DFT results

formula; symmetry; method; remark; result
trigonal Al8 Y1 Zr3; P3m1; DFT-PBEsol; -; bulk modulus 109 GPa
Ni6SiAs; P4/mmm; vdW-DF-C09; doubtful: it includes the strain energy of another functional's geometry; formation energy -0.3 eV per atom
tetragonal Nb1 Sb1 Si1; P4/nmm; PET-MAD-S 1.6 (machine-learned potential); -; formation energy -0.5 eV per atom
tetragonal Cd5 Se1 Te4; I-4m2; DFT-PBEsol; -; "elastic constant C13 37.37 GPa; elastic constant C33 53.57 GPa; elastic constant C44 19.90 GPa; Poisson's ratio (Hill average) 0.351; longitudinal speed of sound in a polycrystal 3.272 km/s; transverse speed of sound in a polycrystal 1.567 km/s"